DFT results

Task: estimate the CCSD(T)//ωB97X-D3(BJ) result for gaseous SiF3(NH2) (name: aminotrifluorosilane) (remark: not checked against measurements; the ion is at best metastable).
Answer: anion vertical detachment energy 1.68 eV

Q: What does PBE0-D3(BJ) give for gaseous Mo(PhEt)(CO)3 (PhEt: ethylbenzene)?
A: The shortest Mo-C distance (centre to ligand) is 1.969 Å, the longest Mo-C distance (centre to ligand) is 2.358 Å, the intrinsic atomic orbital charge on the central Mo is 0.34 e and the Bader charge on the central Mo is 1.20 e.

Task: estimate the RPBE on r2SCAN+rVV10 geometries result for a ferroelectric Pca2_1 ZrO₂(001) film sandwiched between Al(111) electrodes under short-circuit conditions (film: 8 cation layers, single domain, electrodes: FCC Al strained to film, interfaces: abrupt, polarization reference: cubic fluorite) (remark: not checked against measurements; the electrode is strained by up to 6.5%).
Answer: out-of-plane electric field in the film (negative if it opposes the polarization) 0.4 MV/cm

Q: What does PBE0-D3(BJ) give for the gas-phase reaction SnMe3(OiPr) → SnHMe3 + Me2CO?
A: The magnitude of the transition state's imaginary frequency is 542 cm-1, the C-H distance in the transition state (breaking bond) is 1.409 Å, the Sn-O distance in the transition state (breaking bond) is 2.416 Å and the Sn-H distance in the transition state (forming bond) is 1.899 Å.

Task: estimate the RPBE on r2SCAN geometries result for iron on the tungsten sublattice at the (110) stacking fault in WSi₂ (space group I4/mmm, tetragonal) (R = 1/4[11̄1]) (remark: not checked against measurements).
Answer: segregation energy (on the site nearest the fault plane, negative if bound) 0.138 eV and segregation energy (on the lowest site near the fault, negative if bound) -0.110 eV

Task: estimate the ωB97X-D3(BJ) result for gaseous SbCl2⁻ (singlet, anion of: antimony dichloride) (remark: a ground state's spin is unsure).
Answer: zero-point energy 0.045 eV

Task: estimate the CCSD(T)//ωB97X-D3(BJ) result for the gas-phase dissociative electron attachment e⁻ + WF3Cl3 → WF3Cl2 + Cl⁻ (remark: not checked against measurements; some of this molecule's thresholds have a large triples correction).
Answer: thermochemical threshold energy at 0 K -0.94 eV

Task: estimate the r2SCAN+rVV10 result for the etch step (*N)3Si(NH2) + HF(g) + HF(g) → (*N)2SiF(NH2) + *NH + HF(g) (HF breaking the Si-N back bond, with a second HF as the proton's relay) on amorphous Si3N4 with 4.3 NH2 and 4.3 NH per nm² (Si site with initial Si–N bond lengths of 1.73, 1.73, 1.79 and 1.79 Å, cell area 1.16 nm²) (remark: one patch of a glass that a learned potential made; one site of one small amorphous model; the saddle may be that of another motion; the surface is metastable, as it has a lower form).
Answer: zero-point correction to the activation barrier (from the adsorbed state) -0.03 eV and zero-point correction to the transition-state energy (relative to the separated reactants) 0.14 eV

Task: estimate the ωB97M-V//ωB97X-D3(BJ) result for the gas-phase dissociation GaMe(NHtBu)⁺ → Ga(NHtBu)⁺ + CH3 (remark: not checked against measurements).
Answer: dissociation energy at 0 K 2.91 eV

Q: What does PBEsol give for the band of the bend of NH bonded to three Al (the higher in wavenumber of 2 such; one mode per cell) at the reacting site before the step N-H* + MoO2Cl2 → N-MoO2Cl* + HCl on (NH₂ + H)/AlN(101̄0) at full coverage (one NH₂ atop each surface Al, one H atop each surface N) (in-plane cell area of 0.9 nm²) (remark: not checked against measurements; rough, from few k-points)?
A: The infrared intensity (per cell, summed over both in-plane directions) is 130 km/mol.

Task: estimate the B2GP-PLYP-D3(BJ)//ωB97X-D3(BJ) result for the gas-phase dissociative ionization e⁻ + AlMeI2 → AlMeI⁺ + I + 2 e⁻ (remark: not checked against measurements).
Answer: thermochemical threshold energy at 0 K 10.17 eV

Task: estimate the transition-state theory on optB88-vdW//r2SCAN+rVV10 result for the reaction C2H5O* + H2O → EtOH + OH* at a full inhibitor layer of ethanol (bound by EtOH → C2H5O* + ½ H2; 6.7 per nm²) on bare W(110) (1.48 nm² cell, gas at 10 Pa) (remark: r2SCAN+rVV10 missed its lab check on layers' densities and losses; includes a rearrangement of the surface; the loss may only thin the layer).
Answer: log10 of the net rate per site in s⁻¹, ignoring competing reactions (150 °C) 4.4, log10 of the net rate per site in s⁻¹, ignoring competing reactions (250 °C) 3.7, log10 of the net rate per site in s⁻¹, ignoring competing reactions (350 °C) 3.2 and log10 of the net rate per site in s⁻¹, ignoring competing reactions (450 °C) 2.8